Simulation summary

CaBe2N2 (space group I4/mcm)
functional: r²SCAN
size of the Be NMR quadrupolar coupling CQ: 1.56 MHz
highest Be NQR frequency: 0.781 MHz
electric field gradient Vzz at N: 2.73 ×10²¹ V/m²
EFG asymmetry parameter η at the N site: 0.11
size of the N NMR quadrupolar coupling CQ: 1.35 MHz
highest N NQR frequency: 1.05 MHz